DFT results

| Crystal | Symmetry | Functional | Result | experimental value |
|---|---|---|---|---|
| CuV₂F₁₂ | P1̄ | r2SCAN+rVV10 and HSE06 | electronic permittivity 2.66; ionic permittivity 3.31; refractive index 1.63; birefringence 0.036; reflectance below the gap 0.057; electronic polarisability 15.2 Å³ per formula unit | - |
| AgCuAl2Se4 | I-42m | DFT (r2SCAN) | electronic permittivity 6.61; ionic permittivity 2.11; refractive index 2.57; birefringence 0.070; reflectance below the gap 0.194; electronic polarisability 28.7 Å³ per formula unit | - |
| Ge3O4 | P42/mbc | hybrid DFT (HSE06) | electronic permittivity 4.63; refractive index 2.15; birefringence 0.050; reflectance below the gap 0.134; electronic polarisability 11.9 Å³ per formula unit | - |
| CaSnS3 | R-3 | DFT (r2SCAN) | electronic permittivity 6.05; ionic permittivity 7.36; refractive index 2.46; birefringence 0.144; reflectance below the gap 0.178; electronic polarisability 18.0 Å³ per formula unit | - |
| Zn₂Si₂SbAs₃ | C2 | DFT (r2SCAN) | electronic permittivity 12.1; ionic permittivity 1.49; refractive index 3.47; birefringence 0.113; reflectance below the gap 0.306; electronic polarisability 34.4 Å³ per formula unit | - |
| Gd₂OSe₂ | Pnma | hybrid DFT (HSE06) | electronic permittivity 6.09; refractive index 2.47; birefringence 0.174; reflectance below the gap 0.179; electronic polarisability 17.1 Å³ per formula unit | - |
| MgP6N12H4 | Cmce | hybrid DFT (HSE06) | electronic permittivity 3.71; refractive index 1.93; birefringence 0.072; reflectance below the gap 0.100; electronic polarisability 24.9 Å³ per formula unit | - |
| MnSO3 | R-3 | hybrid DFT (HSE06) | electronic permittivity 3.08; refractive index 1.76; birefringence 0.007; reflectance below the gap 0.075; electronic polarisability 6.33 Å³ per formula unit | - |
| BaNiFeF7 | Cc | r2SCAN+U and HSE06 | electronic permittivity 2.50; ionic permittivity 6.53; refractive index 1.58; birefringence 0.032; reflectance below the gap 0.051; electronic polarisability 10.4 Å³ per formula unit | - |
| SrSn(PO4)2 | C2/c | DFT (r2SCAN) | electronic permittivity 2.76; ionic permittivity 4.96; refractive index 1.66; birefringence 0.017; reflectance below the gap 0.062; electronic polarisability 14.2 Å³ per formula unit | - |
| CaY2RhO6 | P21/c | PBEsol+U | electronic permittivity 6.18; ionic permittivity 16.5; refractive index 2.49; birefringence 0.202; reflectance below the gap 0.182; electronic polarisability 18.7 Å³ per formula unit | - |
| NaMnFe2(PO4)3 | C2/c | hybrid DFT (HSE06) | electronic permittivity 3.26; refractive index 1.81; birefringence 0.073; reflectance below the gap 0.083; electronic polarisability 22.6 Å³ per formula unit | refractive index = 1.802 (alluaudite, at 589 nm, middle principal value, natural sample, Fe/Mn = 2.29) |